First-principles data

SCAN predicts that PbCdTe2 in P-6m2, hexagonal has a N(E) within ~0.2 eV of EF of 0.247 states/eV per atom.
DFT-PBE gives L12 Pd3Fe ((001) plane strained biaxially by +2.4%) a N(E) within ~0.2 eV of EF of 0.865 states/eV per atom, an average Fermi velocity of 3.114 10⁵ m/s, a spin polarisation of the electronic states near the Fermi level of -46.27 % and a largest local spin magnetic moment μ_spin of 3.318 μ_B. In the lab, unstrained Pd3Fe (AuCu3 type, Pm-3m) shows an ordered moment of 2.73 μB (for Fe, literature value, atomic order possibly incomplete).
revTPSS gives platinum silicide in P6_3/mmc, hexagonal a N(E) within ~0.2 eV of EF of 0.347 states/eV per atom, an average Fermi velocity of 9.209 10⁵ m/s and an E − E(Pnma) of 134.9 meV/atom.
DFT-PBEsol predicts that HfRuPdSi2 in I-4m2, tetragonal has a N(E) within ~0.2 eV of EF of 0.395 states/eV per atom, a ħω_p (directional average) of 4.923 eV, a ħω_p,ab of 4.219 eV, a bare c-axis plasma frequency ωp,c of 6.091 eV, a ρ × λ (directional average) of 12.68 10⁻¹⁶ Ω m² and a product of resistivity and electron mean free path in the ab plane of 16.22 10⁻¹⁶ Ω m².
DFT-PBEsol gives delta′-dititanium nitride ((001) plane strained biaxially by +0.75%) a N(E) within ~0.2 eV of EF of 0.433 states/eV per atom, an E(ε) − E(0) of 1.994 meV/atom and a mean biaxial stress (tension positive) of 3.499 GPa.
DFT (LDA) predicts that Cu6InSn in P4/mmm, tetragonal (at the lattice parameters of Ag6InSn) (remark: doubtful) has a N(E) within ~0.2 eV of EF of 0.411 states/eV per atom.
DFT-PBEsol predicts that Ta2Nb2CN3 in P3m1, trigonal (+1.5% (0001) biaxial strain, out-of-plane dimension fixed) has a N(E) within ~0.2 eV of EF of 0.273 states/eV per atom.
DFT-PBE predicts that fluorite-type chromium dihydride (remark: not the ground state) has a N(E) within ~0.2 eV of EF of 0.564 states/eV per atom, an average Fermi velocity of 3.297 10⁵ m/s, a spin polarisation of the electronic states near the Fermi level of 21.50 %, a Voigt–Reuss–Hill shear modulus of 101.2 GPa, an E_VRH of 253.5 GPa and a C11 of 306.1 GPa.
DFT-PBEsol gives lithium niobate-type TiFeO3 (under an applied pressure of 5 GPa) (remark: doubtful) a N(E) within ~0.2 eV of EF of 0.376 states/eV per atom and a spin polarisation of the electronic states near the Fermi level of -99.92 %.
DFT-PBEsol gives a sheet of CuGaSeTe a N(E) within ~0.2 eV of EF of 0.524 states/eV per atom and an average in-plane Young's modulus Y2D of 30.08 N/m.
DFT (LDA) gives Zr2CSi in Pmmn, orthorhombic a N(E) within ~0.2 eV of EF of 0.272 states/eV per atom.
RPBE gives Ta2W3 in Fmmm, orthorhombic (uniaxially strained by -2% along [100]) a N(E) within ~0.2 eV of EF of 0.528 states/eV per atom.